When Ca$_{2}$Pt$_{3}$O$_{8}$ [R$\bar{3}$m, No. 166] is calculated with r2SCAN meta-GGA, the ρ is 7.67 g/cm^3, the formation energy with respect to competing phases is -19 meV atom⁻¹ and the E$_{coh}$ per atom is 4.92 eV/atom.